Simulation summary

Within HSE, BaSrCdAs2 (No. 36) (-3% (001) biaxial strain, out-of-plane dimension fixed) is found to have a computed smallest direct gap of 1.295 eV, an energy relative to the unstrained cell of 20.87 meV/atom and a mean in-plane stress, positive in tension of -3.896 GPa.